N2 Si1 Zr4 (space group Cmcm) by r2SCAN -> plasma frequency 2.87 eV, rms Fermi velocity 3.40 ×10⁵ m/s, resistivity times mean free path 21.9 ×10⁻¹⁶ Ω m², lowest plasma frequency 2.06 eV, highest plasma frequency 3.52 eV, resistivity times mean free path along best axis 15.4 ×10⁻¹⁶ Ω m²
Heusler Ni$_2$ZrIn by r2SCAN -> plasma frequency 4.24 eV, rms Fermi velocity 3.64 ×10⁵ m/s, resistivity times mean free path 10.5 ×10⁻¹⁶ Ω m²
Cu1 V1 Zn2 (space group P4/mmm) by r2SCAN -> plasma frequency 5.24 eV, rms Fermi velocity 6.62 ×10⁵ m/s, resistivity times mean free path 12.6 ×10⁻¹⁶ Ω m², lowest plasma frequency 4.08 eV, highest plasma frequency 5.74 eV, resistivity times mean free path along best axis 10.7 ×10⁻¹⁶ Ω m²
Al4 Ga1 Pt1 (space group I4$_1$/amd) by r2SCAN -> plasma frequency 5.60 eV, rms Fermi velocity 9.79 ×10⁵ m/s, resistivity times mean free path 16.8 ×10⁻¹⁶ Ω m², lowest plasma frequency 5.53 eV, highest plasma frequency 5.75 eV, resistivity times mean free path along best axis 16.3 ×10⁻¹⁶ Ω m²
Ba2 Ga6 Ir1 (space group P-3m1) by r2SCAN -> plasma frequency 3.29 eV, rms Fermi velocity 5.16 ×10⁵ m/s, resistivity times mean free path 24.6 ×10⁻¹⁶ Ω m², lowest plasma frequency 3.14 eV, highest plasma frequency 3.36 eV, resistivity times mean free path along best axis 23.7 ×10⁻¹⁶ Ω m²
YbIr6Si4 (space group P-6m2) by r2SCAN -> plasma frequency 2.22 eV, rms Fermi velocity 1.83 ×10⁵ m/s, resistivity times mean free path 24.3 ×10⁻¹⁶ Ω m², lowest plasma frequency 1.84 eV, highest plasma frequency 2.82 eV, resistivity times mean free path along best axis 15.3 ×10⁻¹⁶ Ω m²
ZrAg2 (space group P6/mmm) by r2SCAN -> plasma frequency 5.18 eV, rms Fermi velocity 5.43 ×10⁵ m/s, resistivity times mean free path 10.4 ×10⁻¹⁶ Ω m², lowest plasma frequency 4.72 eV, highest plasma frequency 5.99 eV, resistivity times mean free path along best axis 8.10 ×10⁻¹⁶ Ω m²
Sr2CuAu2 (space group C2/m) by r2SCAN -> plasma frequency 3.38 eV, rms Fermi velocity 4.96 ×10⁵ m/s, resistivity times mean free path 25.0 ×10⁻¹⁶ Ω m², lowest plasma frequency 2.92 eV, highest plasma frequency 3.91 eV, resistivity times mean free path along best axis 20.8 ×10⁻¹⁶ Ω m²
Ga3 Ge2 Ir1 Mg3 (space group P-62m) by r2SCAN -> plasma frequency 5.42 eV, rms Fermi velocity 7.16 ×10⁵ m/s, resistivity times mean free path 12.9 ×10⁻¹⁶ Ω m², lowest plasma frequency 5.10 eV, highest plasma frequency 6.02 eV, resistivity times mean free path along best axis 11.0 ×10⁻¹⁶ Ω m²
CaGa6 (space group P4/mmm) by r2SCAN -> plasma frequency 5.36 eV, rms Fermi velocity 9.23 ×10⁵ m/s, resistivity times mean free path 16.5 ×10⁻¹⁶ Ω m², lowest plasma frequency 3.04 eV, highest plasma frequency 6.21 eV, resistivity times mean free path along best axis 12.6 ×10⁻¹⁶ Ω m²
Ca2 Ge1 Ni3 (space group R-3m) by r2SCAN -> plasma frequency 4.29 eV, rms Fermi velocity 4.50 ×10⁵ m/s, resistivity times mean free path 12.9 ×10⁻¹⁶ Ω m², lowest plasma frequency 3.48 eV, highest plasma frequency 5.56 eV, resistivity times mean free path along best axis 8.36 ×10⁻¹⁶ Ω m²
Co3 Ga9 Sm2 (space group Cmcm) by r2SCAN -> plasma frequency 2.77 eV, rms Fermi velocity 3.49 ×10⁵ m/s, resistivity times mean free path 24.0 ×10⁻¹⁶ Ω m², lowest plasma frequency 2.13 eV, highest plasma frequency 3.07 eV, resistivity times mean free path along best axis 19.6 ×10⁻¹⁶ Ω m²
V2ZnAl (space group P4/mmm) by r2SCAN -> plasma frequency 3.58 eV, rms Fermi velocity 4.69 ×10⁵ m/s, resistivity times mean free path 19.2 ×10⁻¹⁶ Ω m², lowest plasma frequency 3.15 eV, highest plasma frequency 3.77 eV, resistivity times mean free path along best axis 19.1 ×10⁻¹⁶ Ω m²
Pd4Zn (space group Fdd2) by r2SCAN -> plasma frequency 2.89 eV, rms Fermi velocity 2.08 ×10⁵ m/s, resistivity times mean free path 14.9 ×10⁻¹⁶ Ω m², lowest plasma frequency 2.72 eV, highest plasma frequency 3.14 eV, resistivity times mean free path along best axis 13.5 ×10⁻¹⁶ Ω m²
AlTi4N2S (space group P-6m2) by r2SCAN -> plasma frequency 3.58 eV, rms Fermi velocity 3.30 ×10⁵ m/s, resistivity times mean free path 14.1 ×10⁻¹⁶ Ω m², lowest plasma frequency 2.49 eV, highest plasma frequency 4.01 eV, resistivity times mean free path along best axis 11.3 ×10⁻¹⁶ Ω m²
La6SbS5 (space group C2/m) by r2SCAN+rVV10 -> plasma frequency 3.56 eV, rms Fermi velocity 5.11 ×10⁵ m/s, resistivity times mean free path 20.8 ×10⁻¹⁶ Ω m², lowest plasma frequency 3.29 eV, highest plasma frequency 3.74 eV, resistivity times mean free path along best axis 19.4 ×10⁻¹⁶ Ω m²
Ge1 Ti2 (space group P-62m) by r2SCAN -> plasma frequency 2.62 eV, rms Fermi velocity 2.83 ×10⁵ m/s, resistivity times mean free path 21.1 ×10⁻¹⁶ Ω m², lowest plasma frequency 1.57 eV, highest plasma frequency 3.96 eV, resistivity times mean free path along best axis 9.22 ×10⁻¹⁶ Ω m²
Hf1 Mo1 Nb1 Zn1 (space group P4mm) by r2SCAN -> plasma frequency 4.16 eV, rms Fermi velocity 3.83 ×10⁵ m/s, resistivity times mean free path 12.2 ×10⁻¹⁶ Ω m², lowest plasma frequency 3.94 eV, highest plasma frequency 4.27 eV, resistivity times mean free path along best axis 11.3 ×10⁻¹⁶ Ω m²
Zr2GaSb3 (space group P-4m2) by r2SCAN -> plasma frequency 3.88 eV, rms Fermi velocity 6.34 ×10⁵ m/s, resistivity times mean free path 22.6 ×10⁻¹⁶ Ω m², lowest plasma frequency 1.69 eV, highest plasma frequency 4.59 eV, resistivity times mean free path along best axis 16.2 ×10⁻¹⁶ Ω m²
BaCo8P4 (space group I4/m) by r2SCAN -> plasma frequency 1.79 eV, rms Fermi velocity 1.63 ×10⁵ m/s, resistivity times mean free path 27.3 ×10⁻¹⁶ Ω m², lowest plasma frequency 1.44 eV, highest plasma frequency 2.34 eV, resistivity times mean free path along best axis 16.6 ×10⁻¹⁶ Ω m²
Al1 Ca1 La1 Mg1 (space group F-43m) by r2SCAN -> plasma frequency 2.71 eV, rms Fermi velocity 4.44 ×10⁵ m/s, resistivity times mean free path 32.2 ×10⁻¹⁶ Ω m²
Cr1 O12 Sr4 Ta3 (space group Im-3m) by r2SCAN+U -> plasma frequency 2.72 eV, rms Fermi velocity 4.49 ×10⁵ m/s, resistivity times mean free path 31.7 ×10⁻¹⁶ Ω m², spin polarisation of current -100 %
Au7Al (space group Fm-3m) by r2SCAN -> plasma frequency 6.98 eV, rms Fermi velocity 10.6 ×10⁵ m/s, resistivity times mean free path 11.2 ×10⁻¹⁶ Ω m²
ordered Hf$_{0.5}$Ti$_{0.5}$Pd$_7$ (space group P4/mmm) by r2SCAN -> plasma frequency 3.99 eV, rms Fermi velocity 3.20 ×10⁵ m/s, resistivity times mean free path 12.1 ×10⁻¹⁶ Ω m², lowest plasma frequency 3.54 eV, highest plasma frequency 4.19 eV, resistivity times mean free path along best axis 11.2 ×10⁻¹⁶ Ω m²
N2 Sc1 Ti1 (space group R-3m) by r2SCAN -> plasma frequency 5.69 eV, rms Fermi velocity 6.23 ×10⁵ m/s, resistivity times mean free path 9.88 ×10⁻¹⁶ Ω m², lowest plasma frequency 5.59 eV, highest plasma frequency 5.74 eV, resistivity times mean free path along best axis 9.87 ×10⁻¹⁶ Ω m²
Ga1 Li1 Ni1 Zn1 (space group F-43m) by r2SCAN -> plasma frequency 7.90 eV, rms Fermi velocity 9.53 ×10⁵ m/s, resistivity times mean free path 7.59 ×10⁻¹⁶ Ω m²
Ca2 Ru1 Zn3 (space group R-3m) by r2SCAN -> plasma frequency 3.24 eV, rms Fermi velocity 4.05 ×10⁵ m/s, resistivity times mean free path 20.7 ×10⁻¹⁶ Ω m², lowest plasma frequency 3.05 eV, highest plasma frequency 3.60 eV, resistivity times mean free path along best axis 17.0 ×10⁻¹⁶ Ω m²
Cr2Ni9Ir (space group P-1) by r2SCAN -> plasma frequency 2.36 eV, rms Fermi velocity 1.44 ×10⁵ m/s, resistivity times mean free path 14.5 ×10⁻¹⁶ Ω m², lowest plasma frequency 2.14 eV, highest plasma frequency 2.65 eV, resistivity times mean free path along best axis 12.3 ×10⁻¹⁶ Ω m²
Sn3TeSe3 (space group P21/m) by r2SCAN+rVV10 -> plasma frequency 2.61 eV, rms Fermi velocity 4.95 ×10⁵ m/s, resistivity times mean free path 38.6 ×10⁻¹⁶ Ω m², lowest plasma frequency 2.27 eV, highest plasma frequency 2.95 eV, resistivity times mean free path along best axis 29.0 ×10⁻¹⁶ Ω m²
Al9 Mn2 Y1 (space group P6/mmm) by r2SCAN -> plasma frequency 2.96 eV, rms Fermi velocity 4.03 ×10⁵ m/s, resistivity times mean free path 26.0 ×10⁻¹⁶ Ω m², lowest plasma frequency 1.79 eV, highest plasma frequency 4.47 eV, resistivity times mean free path along best axis 13.0 ×10⁻¹⁶ Ω m²
FeCo3Si4 (space group R3) by r2SCAN -> plasma frequency 0.64 eV, rms Fermi velocity 0.83 ×10⁵ m/s, resistivity times mean free path 133 ×10⁻¹⁶ Ω m², lowest plasma frequency 0.31 eV, highest plasma frequency 0.75 eV, resistivity times mean free path along best axis 105 ×10⁻¹⁶ Ω m²
Cu3 Ga7 (space group Im-3m) by r2SCAN -> plasma frequency 5.85 eV, rms Fermi velocity 8.45 ×10⁵ m/s, resistivity times mean free path 12.8 ×10⁻¹⁶ Ω m²